{"compound": "rock-salt CaSe", "method": "DFT (LDA)", "volume [Å³ per atom]": 24}
{"compound": "Al6P3As2Sb", "space_group": "C2", "system": "neutral P vacancy (site 2 of 2), supercell size: 36 atoms, reference: pure elements", "method": "revPBE+D3(BJ)", "remark": "doubtful: it includes the strain energy of another functional's geometry", "formation energy [eV]": 4.2}